DFT results

- Sr6CTeCl6 in P4/mmm: GAM C44 12.17 GPa, Poisson's ratio (Voigt–Reuss–Hill average) 0.252, longitudinal wave speed c_L in a polycrystal 4.082 km/s, polycrystalline shear wave velocity 2.350 km/s, θ_D from elastic constants 243.1 K
- tetragonal Fe3Co4Sn in P4/mmm: PET-OMat-S (machine-learned potential) C44 107.3 GPa, Poisson's ratio (Voigt–Reuss–Hill average) 0.326, longitudinal wave speed c_L in a polycrystal 5.315 km/s, polycrystalline shear wave velocity 2.699 km/s, θ_D from elastic constants 388.3 K
- tetragonal Ti5Zn2Al in I4/mmm: PET-MAD-S 1.6 (machine-learned potential) C44 82.52 GPa, Poisson's ratio (Voigt–Reuss–Hill average) 0.282, longitudinal wave speed c_L in a polycrystal 5.887 km/s, polycrystalline shear wave velocity 3.242 km/s, θ_D from elastic constants 427.5 K
- trigonal AgScSe2 in P3m1: PET-OMAD-S+D3(BJ) (machine-learned potential) C44 5.85 GPa, Poisson's ratio (Voigt–Reuss–Hill average) 0.418, longitudinal wave speed c_L in a polycrystal 3.875 km/s, polycrystalline shear wave velocity 1.457 km/s, θ_D from elastic constants 175.6 K
- tetragonal KBaTeF in P4/nmm: PET-MAD-S 1.6+D3(BJ) (machine-learned potential) C44 18.00 GPa, Poisson's ratio (Voigt–Reuss–Hill average) 0.289, longitudinal wave speed c_L in a polycrystal 3.361 km/s, polycrystalline shear wave velocity 1.832 km/s, θ_D from elastic constants 195.3 K
- trigonal MgCd2Zn3Te6 in P3m1: SevenNet-l3i5 (machine-learned potential) C44 12.50 GPa, Poisson's ratio (Voigt–Reuss–Hill average) 0.331, longitudinal wave speed c_L in a polycrystal 3.328 km/s, polycrystalline shear wave velocity 1.671 km/s, θ_D from elastic constants 174.4 K
- tetragonal Y5NiSe4 in I4/m: MACE-MPA-0 (machine-learned potential) C44 28.64 GPa, Poisson's ratio (Voigt–Reuss–Hill average) 0.254, longitudinal wave speed c_L in a polycrystal 4.518 km/s, polycrystalline shear wave velocity 2.594 km/s, θ_D from elastic constants 296.4 K
- trigonal Ta6PdSn in P3: PET-OMAD-S (machine-learned potential) C44 96.07 GPa, Poisson's ratio (Voigt–Reuss–Hill average) 0.332, longitudinal wave speed c_L in a polycrystal 4.284 km/s, polycrystalline shear wave velocity 2.147 km/s, θ_D from elastic constants 276.0 K
- CsInCdCl6 in P312, on the lattice of CsGaCdCl6: PET-OMAD-S (machine-learned potential) C44 8.17 GPa, Poisson's ratio (Voigt–Reuss–Hill average) 0.374, longitudinal wave speed c_L in a polycrystal 2.998 km/s, polycrystalline shear wave velocity 1.346 km/s, θ_D from elastic constants 143.6 K
- hexagonal RbKNaP in P6_3mc: SevenNet-l3i5 (machine-learned potential) C44 10.12 GPa, Poisson's ratio (Voigt–Reuss–Hill average) 0.276, longitudinal wave speed c_L in a polycrystal 3.602 km/s, polycrystalline shear wave velocity 2.003 km/s, θ_D from elastic constants 206.9 K
- trigonal La9Ni2Sn3 in P-3m1: PET-OMat-S (machine-learned potential) C44 16.53 GPa, Poisson's ratio (Voigt–Reuss–Hill average) 0.304, longitudinal wave speed c_L in a polycrystal 3.049 km/s, polycrystalline shear wave velocity 1.618 km/s, θ_D from elastic constants 170.8 K
- H6NiO3F3 in R3m: PET-OMat-S (machine-learned potential) C44 4.35 GPa, Poisson's ratio (Voigt–Reuss–Hill average) 0.383, longitudinal wave speed c_L in a polycrystal 4.543 km/s, polycrystalline shear wave velocity 1.980 km/s, θ_D from elastic constants 323.0 K
- rhombohedral Y3C2 in R-3m: SevenNet-0 (machine-learned potential) C44 11.34 GPa, Poisson's ratio (Voigt–Reuss–Hill average) 0.327, longitudinal wave speed c_L in a polycrystal 4.664 km/s, polycrystalline shear wave velocity 2.365 km/s, θ_D from elastic constants 286.6 K
- rhombohedral NaHgF3 in R3c: DFT (LDA) (remark: doubtful: it relaxed to a cell whose proportions differ from the given one's by over 8%) C44 1.52 GPa
- tetragonal Pd4Ag2ZnGa in P4/mmm, fixed Pd4Ag2ZnHg cell: PET-MAD-S 1.6 (machine-learned potential) C44 46.62 GPa, Poisson's ratio (Voigt–Reuss–Hill average) 0.323, longitudinal wave speed c_L in a polycrystal 3.691 km/s, polycrystalline shear wave velocity 1.888 km/s, θ_D from elastic constants 249.8 K
- RbGaBiH in P3m1: DFT-r2SCAN C44 13.73 GPa, Poisson's ratio (Voigt–Reuss–Hill average) 0.240, longitudinal wave speed c_L in a polycrystal 2.849 km/s, polycrystalline shear wave velocity 1.667 km/s, θ_D from elastic constants 181.6 K
- Ba4SnCl10 in I4/m: PET-MAD-S 1.6 (machine-learned potential) C44 8.85 GPa, Poisson's ratio (Voigt–Reuss–Hill average) 0.343, longitudinal wave speed c_L in a polycrystal 3.762 km/s, polycrystalline shear wave velocity 1.839 km/s, θ_D from elastic constants 194.3 K
- tetragonal NaLaRu2O6 in P4/mmm: SevenNet-l3i5 (machine-learned potential) C44 30.20 GPa, Poisson's ratio (Voigt–Reuss–Hill average) 0.377, longitudinal wave speed c_L in a polycrystal 6.101 km/s, polycrystalline shear wave velocity 2.708 km/s, θ_D from elastic constants 392.8 K
- tetragonal Mo8Ni in I4/mmm: SevenNet-0 (machine-learned potential) C44 26.43 GPa, Poisson's ratio (Voigt–Reuss–Hill average) 0.439, longitudinal wave speed c_L in a polycrystal 5.379 km/s, polycrystalline shear wave velocity 1.778 km/s, θ_D from elastic constants 242.0 K
- Ti5Ta4Pt in P4/mmm: MACE-MPA-0 (machine-learned potential) C44 42.82 GPa, Poisson's ratio (Voigt–Reuss–Hill average) 0.411, longitudinal wave speed c_L in a polycrystal 3.951 km/s, polycrystalline shear wave velocity 1.532 km/s, θ_D from elastic constants 200.8 K
- L12 ZrIr3, under 2 GPa pressure: DFT-r2SCAN C44 219.1 GPa, Poisson's ratio (Voigt–Reuss–Hill average) 0.262, longitudinal wave speed c_L in a polycrystal 5.391 km/s, polycrystalline shear wave velocity 3.060 km/s, θ_D from elastic constants 407.4 K
- tetragonal LaEuTi2O6 in P4/mmm: PET-OMat-S (machine-learned potential) C44 71.48 GPa, Poisson's ratio (Voigt–Reuss–Hill average) 0.291, longitudinal wave speed c_L in a polycrystal 6.653 km/s, polycrystalline shear wave velocity 3.611 km/s, θ_D from elastic constants 519.3 K
- hexagonal SrAgSn in P-6m2: MACE-MPA-0 (machine-learned potential) C44 24.60 GPa, Poisson's ratio (Voigt–Reuss–Hill average) 0.227, longitudinal wave speed c_L in a polycrystal 3.356 km/s, polycrystalline shear wave velocity 1.996 km/s, θ_D from elastic constants 217.0 K
- Fe3Pd4 in R3: MACE-MPA-0 (machine-learned potential) C44 44.54 GPa, Poisson's ratio (Voigt–Reuss–Hill average) 0.351, longitudinal wave speed c_L in a polycrystal 4.858 km/s, polycrystalline shear wave velocity 2.329 km/s, θ_D from elastic constants 321.1 K